First-principles data

Crystal  Space group  System  Method  Remark  Conduction band minimum below the vacuum level [eV]  expt.
hafnium oxide  P-3m1  2D form, 2 ML  PBE+D3(BJ)  -  3.11  HfO2 (phase not stated): electron affinity = 2.5 eV
ordered Hf$_{0.5}$Ti$_{0.5}$O$_{2}$  I-4m2  (1 0 0) surface, 5.8-Å-thick slab  DFT (PBEsol)  doubtful: the cells may differ in a second way, such as a distortion that only some of them made, so their differences needn't come from the stated change  4.11  -
calcium iodide  Pnnm  (0 0 1) surface, 6.8-Å-thick slab  DFT (PBEsol)  -  2.40  -
SnSiO4  Cmmm  (010) surface, 16.1 Å film  DFT (PBEsol)  -  5.71  -
SC16 aluminum arsenide  -  (0 0 1) surface, 13.9-Å-thick slab  DFT-LDA  -  4.45  AlAs (F-43m): electron affinity = 3.56 eV
Hf$_{3}$S$_{5}$Se  Cm  2D form, 1L  HSE06@PBE  -  4.74  -
3C-aluminum nitride  -  (1 1 0) surface, 7.7-Å-thick slab  DFT (PBE)  -  3.01  AlN (wurtzite, P63mc): electron affinity = 1.9 eV (298 K)
CaSiGe  R3m  (11-20) surface, 9.7 Å film  DFT (PBEsol)  -  3.13  -
NaLuO2  I41/amd  (001) surface, 5.0 Å film  DFT (PBE)  -  1.78  -
sylvite (potassium chloride)  -  (0 0 1) surface, 15.6-Å-thick slab  DFT (PBEsol)  -  1.21  KCl (Fm-3m): electron affinity = 0.4 eV
lead tin titanium oxide (Pb$_{2}$SnTiO$_{6}$)  I4/m  (1 0 0) surface, 8.5-Å-thick slab  LAK  -  3.99  -
rutile-type zirconia  -  (1 0 0) surface, 12.3-Å-thick slab  HSE06@PBE  -  3.12  ZrO2 (phase not stated): electron affinity = 2.4 eV
galena (lead sulfide)  -  (1 1 0) surface, 4.2-Å-thick slab  HSE06 hybrid DFT  -  2.83  PbS (Fm-3m): electron affinity = 4.6 eV (300 K)
ordered Hg$_{0.5}$Cd$_{0.5}$Se$_{0.5}$Te$_{0.5}$  R3m  (11-20) surface, 9.1-Å-thick slab  HSE06 hybrid DFT  -  4.15  -
hawleyite (cadmium sulfide)  -  (1 1 0) surface, 6.2-Å-thick slab  DFT-LDA  -  4.47  CdS (P63mc): electron affinity = 4.5 eV (approximate value)
AlGaP2  P3m1  (11-20) surface, 3.9 Å film  HSE06@PBE  -  3.48  -